Simulation summary

We ran HSE06 on r²SCAN geometries on an O atom (bonded to 2 In and 1 Ga; 2.74 Å from the defect) at interstitial H (charge -1; as H on metal; nearest metals Zn at 1.7 Å, Zn at 1.7 Å, In at 3.2 Å, In at 3.2 Å and Zn at 3.5 Å) in amorphous phase of In-Ga-Zn-O with 2:1:2 cation stoichiometry (remark: such values missed their lab check; a learned potential made the glass; usually not the lowest form at this charge) and found that its NQCC C_Q for ¹⁷O is 6.35 MHz.
We ran LC-ωPBE-D3(BJ)/SMD//B3LYP-D4 on the AlCl2(H2O)-AsH2 + Br2 reaction in water (Al–As bond oxidation, cluster model of AlAs) (microsolvated by 3 additional H2O, c(etchant) = 1 mol/L, oxidation in multiple steps) (remark: this method missed its lab check; includes the metal's uptake of water; the metal may hold too few waters) and found that its relative Gibbs energy of the pre-reactive complex (25 °C, separated reactants as zero) is -5.8 kJ/mol, its Gibbs energy of the intermediate relative to the separated reactants (with the bond whole and no new group other than water on the metal after the oxidant has split, 25 °C) is -256.2 kJ/mol, its free energy of the second transition state (Al–As bond breaking) relative to the isolated reactants at 25 °C is -247.9 kJ/mol and its free energy of the product complex with respect to the isolated reactants at 25 °C is -287.4 kJ/mol.
When the band of the symmetric C-H stretch of CH2 bonded to C and N (the higher in wavenumber of 2 such; one mode per cell) at the reacting site before the step (O)2Hf(NEtMe)2* + H2O → (O)2Hf(NEtMe)(OH)* + HNEtMe (earlier: Hf(NEtMe)4 binds at O-H and loses NEtMe as HNEtMe, then the grafted group loses NEtMe as HNEtMe to another O-H) on amorphous SiO2 with 4.1 OH per nm² (1.5 nm² cell) is calculated with r²SCAN+rVV10 (remark: not checked against measurements; one small patch, and a learned potential made the glass), the per-cell infrared absorption intensity for light polarized normal to the surface is 7.2 km/mol.
When the polar Pca2₁ phase of ZrO2 with 6.25 cat.% Mg and 6.25 cat.% W (zero stress, one Zr28Mg2W2O64 special quasirandom structure (SQS)) is calculated with DFT (r2SCAN), the mean static relative permittivity at constant strain is 27.4, the ε_11^S (static, a = long axis) is 22.0, the b-axis static k value at fixed strain is 29.4 and the static relative permittivity ε_r along the polar c-axis at constant strain is 30.7.
When an F atom (no bond to the surface; accepting 3 H bonds from O) of reacted HF (split into F (with no bond to the surface) and H (on O)) on AlN(0001) with its top Al layer fully capped by OH and H2O in a 3:1 ratio (θ = 1.00 nm⁻²) is calculated with PBEsol ΔSCF on r²SCAN+rVV10 geometries (remark: not checked against measurements; the slab has an unscreened polarization field; the surface is metastable, as it has a lower form; other products may be lower), the F 1s binding energy shift relative to F bonded to H in gas-phase HF is -5.01 eV.
We ran PBEsol ΔSCF on r²SCAN+rVV10 geometries on a surface Hf atom (bonded to 4 O and 2 F, and to N of the adsorbate; 0.9 Å below the adsorbate-free surface's top heavy atom) beside intact adsorbed SiMe2(NMe2)2 on fluorinated monoclinic HfO2(001), with 7.6 bridging F per nm² (coverage 0.95 per nm²) (remark: its lab check passed, but had no case like this; one of several forms of this termination; the surface is metastable, as it has a lower form; less sure for a transition metal in a compound) and found that its Hf 4f7/2 relative binding energy (substrate line set to zero) is 0.09 eV.
When the band of the C-C stretch of CH bonded to two C and Ru (the lower in wavenumber of 2 such; one mode per cell) at the reacting site after the step Si-H* + RuCp2 → Si-Ru(C5H5)* + CpH on Si(100)-(2×1), with one H on each dimer atom (1.2 nm² cell) is calculated with r²SCAN+rVV10 (remark: not checked against measurements; the product may have lower forms), the per-cell infrared absorption intensity for light polarized normal to the surface is 2.7 km/mol.
We ran r²SCAN+rVV10//rev-vdW-DF2 on the decomposition of SiH3Cl* to SiH2Cl* + H* over silicon-terminated tetragonal WSi2(112) with preadsorbed chlorine (8.0 atoms/nm²) (slab cell with a surface area of 1.24 nm²) (remark: the same calculation in rev-vdW-DF2 missed its lab check on clean surfaces' barriers; the surface itself rearranges; the layer has a lower arrangement that the search missed; the layer rearranges into a higher form than its reference, and a lower one may exist; may include a further rebuilding of the surface) and found that its transition-state energy relative to the adsorbed reactant is 1.64 eV.
When antisite mixing between the sublattices of cobalt aluminide (CoAl) [Pm-3m] (long-range order parameter S = 0.75 (S = 1 fully ordered, S = 0 fully random), ferromagnetic starting moments) is calculated with DFT (PBEsol) (remark: from only two cells), the RMS atomic displacement from lattice sites is 0.10 Å and the largest principal strain against the perfect crystal at equal volume, in any cell, uncertain by up to 2 points is 0.4 %.
When an O atom (of a hydroxyl; neighbours Zn at 2.04 Å (which has 4 O), Zn at 2.06 Å (4 O), Zn at 2.09 Å (4 O); H at 0.977 Å; 0.98 Å from the defect) at interstitial H (charge -1; as a hydroxyl; nearest metals Zn at 2.4 Å, Zn at 2.4 Å, Zn at 2.5 Å, Zn at 2.6 Å and Zn at 2.6 Å) in amorphous In-Zn mixed oxide with a molar In-to-Zn ratio of 1:5 is calculated with LAK ΔSCF on r²SCAN geometries (remark: a learned potential made the glass; it may ionize in a larger cell; metals trap two of the electrons, and in HSE06 such forms are almost never as stable as charge +1; includes a lasting rearrangement of the glass; without the cell's charged background, about 0.2 eV higher per unit of positive charge), the ΔBE(O 1s) relative to the O mean in the defect-free film is 1.97 eV.
When the aqueous oxidation of the Si-Si bond of SiF3-SiH2PH2 (a cluster model of phosphorus-doped silicon) by H2O2 (microsolvated by 3 additional H2O, c(etchant) = 1 mol/L, oxidation in multiple steps) is calculated with LC-ωPBE-D3(BJ)/SMD//B3LYP-D4 (remark: this method missed its lab check), the relative Gibbs energy of the pre-reactive complex (25 °C, separated reactants as zero) is 27.2 kJ/mol, the ΔG‡(TS1) vs. separated reactants (Si–O formation, 25 °C) is 39.2 kJ/mol, the free energy of intermediate 1 (adduct) at 25 °C with respect to the separated reactants is 33.8 kJ/mol, the ΔG(separated reactants → adduct Int2) at 25 °C is 34.3 kJ/mol, the relative free energy of the third TS with respect to the separated reactants, Si-O forms, Si-Si breaks, O-O breaks and H transfers, 25 °C is 74.6 kJ/mol and the free energy of the product complex with respect to the isolated reactants at 25 °C is -517.1 kJ/mol.
We ran r²SCAN+rVV10 on the reaction Ga(C2H5)3(g) → Ga(C2H5)2* + C2H5* (dissociative adsorption; Ga(C2H5)2 goes to the P atom and C2H5 to the In atom) at two bonded surface atoms (bare In and bare P) on clean (110) InP (A_cell = 1.47 nm²) and found that its ZPE correction to the activation energy relative to the adsorbed state is 0.01 eV, its ΔZPE‡ relative to the separated reactants is 0.01 eV, its change in zero-point energy upon adsorption, before any reaction is 0.00 eV and its ZPE contribution to the product energy relative to the separated reactants is 0.01 eV.
When vacancy-assisted iridium migration in titanium carbide (TiC) [Fm-3m] (substituting for C, as a complex with a vacant C site) is calculated with optB86b-vdW on r²SCAN geometries (remark: not checked against measurements), the solute–vacancy binding energy (positive = attractive) is 0.56 eV.
When an O atom (bonded to 3 Ga; 3.55 Å from the defect) at an O vacancy (charge +2; the missing O was bonded to 2 Ga and 1 Zn; nearest metals Ga at 2.2 Å, Zn at 2.5 Å, Ga at 2.9 Å, Ga at 3.0 Å and Ga at 3.2 Å) in amorphous phase of In-Ga-Zn-O with 1:4:1 cation stoichiometry is calculated with LAK on r²SCAN geometries (remark: such values missed their lab check; a learned potential made the glass; includes a lasting rearrangement of the glass), the NQCC C_Q for ¹⁷O is 5.10 MHz.
When the reaction N-H* + MoO2Cl2 → N-MoO2Cl* + HCl (first ligand exchange) on TaN(0001) (θ phase), NH-terminated with every next-layer N site filled by NH (in-plane supercell area 0.89 nm²) is calculated with rev-vdW-DF2//r²SCAN+rVV10 (remark: r2SCAN+rVV10 missed its lab check on barriers; a higher saddle may lie on the way; a lower path may exist; a structure isn't fully relaxed; its electronic state is in doubt), the energy barrier measured from the adsorbed state is 1.06 eV and the activation energy of the reverse reaction starting from the adsorbed products is 1.64 eV.
When the Nb(Ga) defect in wurtzite gallium nitride [P63mc] (charge +1, spin 1/2, about C1 symmetry, nucleus: Ga with 4 N at 1.93 to 1.96 Å, 3.28 Å from the atom with the most spin, the higher in isotropic coupling's size of 2 such) is calculated with DD-PBE0 on HSE06 geometries, the ⁶⁹Ga nuclear quadrupole coupling eQV_zz/h is 10.4 MHz and the N↑ − N↓ in the atom's Voronoi cell is 0.011 electrons.
We ran HSE06 on r²SCAN geometries on an O atom (bonded to 3 In and 1 Zn at 2.02 to 2.21 Å) in amorphous In-Zn mixed oxide with a molar In-to-Zn ratio of 5:1 (pristine, quenched model 7) (remark: such values missed their lab check; a learned potential made the glass) and found that its NQCC C_Q for ¹⁷O is 2.05 MHz.
When interstitial H near the interface of amorphous SiO2 on β-Ga2O3(010) (0.6 Å into the amorphous SiO2 from interface 2, bonded to 1 O at charge +1, bonded to 1 Ga at charge -1) is calculated with hybrid DFT (HSE06) (remark: one site in one model; one charge is only metastable; this method missed its lab check; includes rebonding), the offset ΔQ of the potential energy minima in the configuration coordinate diagram, +1/0 is 8.4 amu^½ Å.
When the gas-phase ion-pair formation e⁻ + MnCp(CO)(NH3) → MnCp(CO)⁻ + NH3⁺ + e⁻ is calculated with r²SCAN-D4//ωB97X-D3(BJ) (remark: not checked against measurements; a ground state's spin is unsure), the thermochemical threshold at 0 K is 9.88 eV.
When a free-standing 1.09 nm diameter [110] nanowire of Ru2Al3 [I4/mmm] (30 atoms per repeat, as Al18Ru12) is calculated with DFT (r2SCAN) (remark: magnetic here, unlike the bulk, perhaps spuriously; functionals differ widely on its moments; its moments gain little, and may vanish with more k-points), the density of states at the Fermi level is 0.429 states/(eV atom).
We ran RPBE-D3(0) on r²SCAN+rVV10 geometries on one O2 molecule on free-standing graphene with a six-atom pore (one ring) (at the equilibrium physisorption geometry) (remark: the molecule can also react with the sheet) and found that its total magnetic moment is 2 μB, its magnitude of the largest atomic moment opposing the main one, in its PAW sphere is 0.52 μB and its magnitude of the largest atomic moment in its PAW sphere is 0.82 μB.
When an O atom (bonded to 2 In and 2 Zn; 2.54 Å from the defect) at two interstitial H from a split H2 (charge 0; as one H on metal and a hydroxyl; the metals nearest to either H are Zn at 1.7 Å, Zn at 1.8 Å, Zn at 2.2 Å, In at 2.6 Å and In at 2.8 Å) in amorphous In-Ga-Zn oxide (In:Ga:Zn = 2:1:3) is calculated with DFT (r2SCAN) (remark: such values missed their lab check; a learned potential made the glass), the NQCC C_Q for ¹⁷O is 1.95 MHz and the quadrupolar asymmetry parameter η_Q is 0.64.
When SiCl2F2 adsorbed on Si/Ti-terminated Ti5Si3(0001) is calculated with rev-vdW-DF2 (remark: this method missed its lab check; the program warned about an electronic state), the surface binding energy of the adsorbate, E_b (negative if bound) is -2.17 eV and the formation energy referenced to gas-phase HF, SiH4, HCl and H2 is -6.31 eV.
We ran DFT (PBEsol) on polar o-ZrO2 with 6.25% of the cations replaced by Ce ((111)-oriented film at +1% biaxial strain, single Zr30Ce2O64 special quasirandom structure, lowest unconstrained polarization-switching path found for 32 formula units) (remark: not checked against measurements; its saddle is one of uniform reversal) and found that its switching barrier E_b is 26.1 meV per formula unit.